crystal & space group & case & method & remark & result \\
\hline
monoclinic AuNaTe$_{4}$ & P2/c & - & DFT (PBEsol) & - & theoretical band gap 0.42 eV \\
trigonal GeInSb$_{3}$S$_{7}$ & P3m1 & - & rVV10 & without LO-TO splitting & highest zone-center phonon 273 cm⁻¹ \\
rhombohedral Ni$_{3}$PSn$_{2}$Cl & R3m & - & PET-OMat-S (machine-learned potential) & without LO-TO splitting & highest zone-center phonon 412 cm⁻¹ \\
monoclinic Mg$_{5}$ZnO$_{6}$ & P2/m & - & HSE06@PBE & - & theoretical band gap 5.25 eV \\
tetragonal TiWRu$_{2}$ & P4/mmm & - & DFT (PBEsol) & - & density of states within about 0.2 eV of the Fermi level 0.686 states/eV per atom; mean Fermi velocity 4.755 10⁵ m/s; shear modulus (Hill average) 118.6 GPa; Young's modulus (Hill average) 311.9 GPa; elastic constant C11 481.3 GPa; elastic constant C12 149.2 GPa \\
orthorhombic CuInPI & I2$_{1}$2$_{1}$2$_{1}$ & +3% biaxial strain in the (100) plane, other dimensions held & DFT-LDA & - & energy relative to the unstrained cell 15.06 meV/atom; mean in-plane stress, positive in tension 2.886 GPa \\
tetragonal ordered In$_{0.5}$Ga$_{0.5}$Se & P4/mmm & - & PET-MAD-S 1.6 (machine-learned potential) & - & formation energy -0.45 eV per atom \\
tetragonal ordered Ba$_{0.5}$Ca$_{0.5}$TaO$_{3}$ & P4/mmm & at 10 GPa & DFT (PBEsol) & - & density of states within about 0.2 eV of the Fermi level 0.225 states/eV per atom \\
monoclinic ordered W$_{0.5}$Mo$_{2.5}$CrN$_{4}$ & Cm & - & MACE-MPA-0 (machine-learned potential) & doubtful & bulk modulus 411 GPa \\
hexagonal RuPBr & P$\bar{6}$m2 & at 0.5 GPa & rVV10 & - & volume 21.0 Å³ per atom \\
monoclinic In$_{3}$Cu$_{5}$O$_{4}$ & Cm & at 6 GPa & DFT (PBEsol) & doubtful & density of states within about 0.4 eV of the Fermi level 0.179 states/eV per atom \\
monoclinic TaNbO$_{5}$ & P2/m & -0.5% biaxial strain in the (100) plane & DFT (PBEsol) & - & theoretical smallest direct gap 1.843 eV \\
hexagonal VWB$_{4}$ & P$\bar{6}$m2 & - & DFT (PBE) & - & formation energy -0.50 eV per atom \\
WV3SeTe7 & Pm & -1% biaxial strain in the (001) plane & rev-vdW-DF2 & - & density of states within about 0.4 eV of the Fermi level 0.643 states/eV per atom; energy relative to the unstrained cell 1.944 meV/atom; mean in-plane stress, positive in tension -1.317 GPa \\
InAlNSb & R3m & - & SCAN & - & density of states within about 0.2 eV of the Fermi level 0.207 states/eV per atom \\
TaVS5 & Pm & at 9 GPa & DFT (PBE) & - & density of states within about 0.2 eV of the Fermi level 0.462 states/eV per atom \\